Na2YScTe4 (P2/m); r2SCAN+rVV10 shifted to the HSE06 gap; refractive index in the long-wavelength limit 2.69; clamped-ion dielectric permittivity ε(∞) 7.25; optical constant n at 589 nm 3.18; optical anisotropy Δn in the long-wavelength limit 0.219; birefringence at 589 nm 0.518; photon energy at which the direct absorption coefficient reaches 1 μm⁻¹ 2.26 eV
orthorhombic IO$_{8}$Sc$_{2}$Y (Cmmm); r2SCAN shifted to the HSE06 gap; refractive index in the long-wavelength limit 1.95; clamped-ion dielectric permittivity ε(∞) 3.79; optical constant n at 589 nm 1.98; optical anisotropy Δn in the long-wavelength limit 0.112; birefringence at 589 nm 0.116; Abbe number 34